With r2SCAN+rVV10, we obtain for BSeF (R3m, No. 160) a u_rms of B along c at 298 K of 0.146 angstrom, an rms displacement of B perpendicular to c at 298 K of 0.093 angstrom, a u_rms of Se along c at 298 K of 0.158 angstrom, an rms displacement of Se perpendicular to c at 298 K of 0.075 angstrom, a u_rms of F along c at 298 K of 0.144 angstrom and an rms displacement of F perpendicular to c at 298 K of 0.162 angstrom.
Calculations on La6CuAg (I4/mmm, No. 139) with DFT-r2SCAN yield a shortest La–Ag distance of 3.24 angstrom, a shortest La–Cu distance of 3.24 angstrom and a dNN(La–La) of 3.67 angstrom.
With DFT-r2SCAN, we obtain for PdPtAu2Sn6 (P2_1/c, No. 14) an electric field gradient Vzz at Au of 14.6 ×10²¹ V/m², an electric field gradient asymmetry η at the gold nucleus of 0.40, an Au quadrupolar coupling magnitude of 193 MHz and a highest nuclear quadrupole resonance frequency of gold of 99.2 MHz.
Calculations on AgCuZnSiTe4 (I-4, No. 82) with GW (G₀W₀@r2SCAN) yield a calculated bandgap energy of 1.07 eV.
With DFT-r2SCAN, we obtain for YbPb (P4/mmm, No. 123) a ρ (I ∥ a) at 300 K of 12 micro-ohm cm and a c-axis resistivity at 300 K of 30 micro-ohm cm.
Calculations on a Ga atom occupying a Ge lattice site in AgAlGe2O6 (C2/c, No. 15) (host decomposition products as atomic reservoirs) with r2SCAN with HSE06 band edges (remark: further charges may be stable) yield a charge-state 0 formation energy (EF at the VB maximum) of 0.83 eV.
Calculations on the 197Au Mössbauer spectrum of Sr8AuZn2 (P-1) with DFT-r2SCAN yield an Au Mössbauer ΔEQ of 1.08 mm/s, an electric field gradient Vzz at Au of 9.33 ×10²¹ V/m² and an electric field gradient asymmetry η at the gold nucleus of 0.77.
With DFT-r2SCAN, we obtain for LaScIr4 (F-43m, No. 216) an electric field gradient Vzz at Ir of -24.2 ×10²¹ V/m², an electric field gradient asymmetry η at the iridium nucleus of 0.00, an Ir quadrupolar coupling magnitude of 478 MHz and a highest nuclear quadrupole resonance frequency of iridium of 239 MHz.
With r2SCAN with HSE06 band edges, we obtain for a Ni atom occupying a Ta lattice site in BiTa7O19 (P-6c2, No. 188) (Wyckoff position 2c at (1/3, 2/3, 0), chemical potential limit giving the lowest defect formation energy) (remark: further charges may be stable) a charge-state +2 formation energy (EF at the VB maximum) of 1.86 eV.
Calculations on Ag2CdF6 (P-1, No. 2) with DFT-r2SCAN yield an electron effective mass mn* (density of states) of 15 m_0, a CB effective density of states at 300 K of 1.5e+21 per cm³, an energy separation to the next conduction band of the same spin of 0.01 eV, an effective hole mass of 8.3 m_0, a valence band DOS mass of 11 m_0 and an effective density of states for holes at T = 300 K of 8.8e+20 per cm³.
With r2SCAN with HSE06 band edges, we obtain for a vanadium atom occupying a Bi lattice site in BaBi2B4O10 (P2_1/c, No. 14) (at (0.27, 0.65, 0.63), Wyckoff 4e, for the growth condition that minimizes the defect's E_f) a formation energy with the Fermi level at midgap of 1.68 eV.
Calculations on Sr2IrPt3Sn4 (P-4m2) with DFT-r2SCAN yield an Ir quadrupolar coupling magnitude of 128 MHz and a highest nuclear quadrupole resonance frequency of iridium of 64.1 MHz.